LaTaN2S (space group P4mm, tetragonal) was studied in r2SCAN+D4, where its bulk modulus equals 116 GPa.

FrHgSb (space group P63/mmc, hexagonal) was studied in r2SCAN+rVV10, where its bulk modulus equals 25 GPa.

Ga2SiTe (space group I-42d, tetragonal) was studied in r2SCAN+rVV10, where its bulk modulus equals 59 GPa.

CaHgGe (space group Pnma, orthorhombic) was studied in r2SCAN+rVV10, where its bulk modulus equals 59 GPa.

K9Co7O16 (space group C2, monoclinic) was studied in r2SCAN+U, where its bulk modulus equals 44 GPa.

Within r²SCAN, Zr4TaNbN6 (space group P-6m2, hexagonal) is found to have a bulk modulus of 284 GPa.

Within r²SCAN, YMn2IrPd2 (space group Pmmm) is found to have a bulk modulus of 136 GPa.

Ti3Mn6Al2Ge2 (space group R-3m, rhombohedral) was studied in GGA-PBEsol, where its bulk modulus equals 196 GPa.

Within r²SCAN, Sr3MnGe4As2 (space group P-3m1, trigonal) is found to have a bulk modulus of 49 GPa.

MoTcP2 (space group Pmn21, orthorhombic) was studied in r²SCAN, where its bulk modulus equals 213 GPa.

Within r²SCAN, RbRaAs (space group P63/mmc, hexagonal) is found to have a bulk modulus of 25 GPa.

Co3Ge (space group Cmcm) was studied in r²SCAN, where its bulk modulus equals 193 GPa.